[transition-state theory on HSE06-D3(BJ)//r²SCAN+rVV10] (0001) surface of β-Si3N4 with 6.0 OH and 6.0 NH groups per square nanometre, HfCl4 adsorbed on a full inhibitor layer of bis(dimethylamino)dimethylsilane (bound by SiMe2(NMe2)2 + H* → SiC4H12N* + C2H7N; 2.0 per nm²), less one molecule per cell,, slab cell with a surface area of 1.50 nm² (remark: not checked against measurements; the slab has a lower form; with estimated vibrations): Arrhenius activation energy of molecular desorption at 250 °C = 1.85 eV, log10 of the molecular desorption rate constant in s⁻¹ at 150 °C = -3.9, log10 of the molecular desorption rate constant in s⁻¹ at 250 °C = 0.3, log10 of the molecular desorption rate constant in s⁻¹ at 350 °C = 3.1
[r²SCAN-D4//ωB97X-D3(BJ)] the gas-phase dissociation GeMe2(tBu) → GeMe(tBu) + CH3 (remark: not checked against measurements): D_0 = 2.13 eV
[r²SCAN + defect scattering theory] Al3Ti (titanium trialuminide) (I4/mmm, No. 139), Al_Ti, Al3Ti-type structure (remark: not checked against measurements): orientationally averaged specific residual resistivity (dilute limit) = 28.5 μΩ cm per at.%, residual resistivity increase per at.% of defects along [100], dilute limit = 25.9 μΩ cm per at.%, residual resistivity increase per at.% of defects along [001], dilute limit = 33.8 μΩ cm per at.%
[r²SCAN + Boltzmann transport with electron-phonon scattering] CsCl-type LuHg (remark: this method missed its lab check): intrinsic (phonon-limited) resistivity ρ at 295 K = 20.4 micro-ohm cm, electron mean free path λ at 295 K, from the ρλ product and the phonon-limited resistivity = 5.86 nm
[ωB97M-V without VV10//ωB97X-D3(BJ)] gaseous SiFCl2, name: dichlorofluorosilyl radical: dipole moment = 0.90 D
[r²SCAN+rVV10] amorphous hydrogenated silicon with 10 at.% hydrogen content (simulated as H12Si108), one Ar atom, at the minimum-energy site of one simulation cell, centre 2.48 Å from the closest atom of the guest-free glass, closest contact Ar···H = 2.63 Å (remark: not checked against measurements; a learned potential made the glass): solution energy E_sol (gas-phase reference, negative = bound) = -0.14 eV, solution-energy zero-point correction ΔE_ZPE = 0.01 eV
[transition-state theory on ωB97M-V//r²SCAN+rVV10] hydroxylated monoclinic ZrO2(-111), with 4.5 bridging OH per nm², reaction O-H* + MoO2Cl2 → O-MoO2Cl* + HCl at a full inhibitor layer of acetylacetone (enol) (bound by Hacac + OH* → C5H7O2* + H2O; 3.0 per nm²), less one molecule per cell,, 1.33 nm² cell, gas at 10 Pa (remark: not checked against measurements; from a constrained structure, not a true saddle; the reference layer relaxed to a lower form; with estimated vibrations): log₁₀ of the net reaction rate per surface site (s⁻¹) at 250 °C, side reactions ignored = 4.2, log₁₀ of the net reaction rate per surface site (s⁻¹) at 400 °C, side reactions ignored = 4.2, log₁₀ of the net reaction rate per surface site (s⁻¹) at 550 °C, side reactions ignored = 4.1
[ωB97M-V//ωB97X-D3(BJ)] gaseous TiCl2I, name: dichloroiodotitanium: energy of the relaxed cation relative to the cation at the neutral geometry = -0.23 eV, energy of the optimised anion relative to the vertically formed anion = -0.43 eV
[optB88-vdW//rev-vdW-DF2] RuO(OH)(ads) → RuO(ads) + OH(ads) on Ru(10-15) (remark: this method puts whole depositions too far uphill): reaction energy E_rxn, non-interacting separate adsorbates = -0.46 eV
[transition-state theory on rev-vdW-DF2//r²SCAN+rVV10] otherwise bare Si(001)-(2×1), reaction SnH2* → SnH* + H* (decomposition of an adsorbed fragment; the group's H moves to a surface Si atom that is two bonds from its site) bridging the two atoms of one dimer (Si and Si), lateral cell area of 2.36 nm² (remark: r2SCAN+rVV10 missed its lab check on barriers; the path was followed in a higher electronic state): decadic logarithm of the kinetic constant for passing over the barrier, k in s⁻¹, at 400 °C = 9.8, decadic logarithm of the kinetic constant for passing over the barrier, k in s⁻¹, at 600 °C = 10.5, decadic logarithm of the kinetic constant for passing over the barrier, k in s⁻¹, at 800 °C = 10.9, decadic logarithm of the kinetic constant for passing over the barrier, k in s⁻¹, at 1000 °C = 11.2
[HSE06 ΔSCF on r²SCAN+rVV10 geometries] hydroxylated monoclinic HfO2(-111), with 2.3 terminal OH and 2.3 bridging OH per nm², surface Hf atom (bonded to 6 O, and to S of the adsorbate; 1.8 Å below the adsorbate-free surface's top heavy atom) beside intact adsorbed MeSH, coverage 0.76 per nm² (remark: its lab check passed, but had no case like this; less sure for a transition metal in a compound): Hf 4f7/2 core-level shift with respect to the substrate line = 0.13 eV
[rev-vdW-DF2 on r²SCAN+rVV10 geometries] hydrogen-free silicon oxycarbide glass with 9 atomic percent carbon (simulated as Si42C10O64), one Kr atom, one amorphous cell, at its Si9O9 ring bottleneck, nearest atom 2.46 Å from the center in the gas-free matrix, minimum penetrant–matrix distance Kr–O 2.66 Å (remark: not checked against measurements; the glass is a bond-switching model): activation energy for permeation, from the gas phase to the top of the easiest path through the glass = 1.03 eV, migration barrier from the lowest-energy site to the highest saddle point on the most favorable path through the glass = 1.36 eV